Calculated properties

compound; symmetry; method; remark; average electron effective mass [m₀]
LiTeO3F; C2/m, no. 12; rVV10; -; 0.60
YAgTe2; P2/m, no. 10; DFT-HSE06; -; 0.39
Ca2CdSeO6; R-3, no. 148; DFT-r2SCAN; -; 0.48
SrLiSb; P-6m2, no. 187; AM05; doubtful: the gap is so narrow that the bands may be inverted; 0.60